Computed values

r²SCAN+rVV10 gives the reaction GeH4(g) + Cl* → GeH3* + HCl(g) (exchange with a surface group; the two bonds swap partners) at a surface Si atom that is rebonded to a step on chlorine-passivated silicon (001) 2×1 surface having SB steps with rebonded edge atoms (4.73 nm² cell) a zero-point correction to the activation barrier (from the adsorbed state) of -0.08 eV, a zero-point correction to the transition-state energy (relative to the separated reactants) of -0.04 eV, a zero-point correction to the adsorption energy before reaction of 0.04 eV and a zero-point correction to the reaction energy (from the separated reactants to the separated products) of -0.02 eV.

r²SCAN+rVV10 predicts that the etch step (*O)3Si(CH3) + HCl(g) → (*O)2SiCl(CH3) + *OH (HCl breaking the Si-O back bond) on amorphous SiO2 surface bearing 4.1 Si-CH3 groups per square nanometer (at the Si that starts bonded to O at 1.62, O at 1.64, O at 1.67 and C at 1.85 Å, whose 1.62 Å bond breaks, 1.45 nm² cell) (remark: one patch of a glass that a learned potential made; one site of one small amorphous model; the saddle covers only part of the step) has a zero-point correction to the activation barrier (from the adsorbed state) of 0.06 eV and a zero-point correction to the transition-state energy (relative to the separated reactants) of 0.11 eV.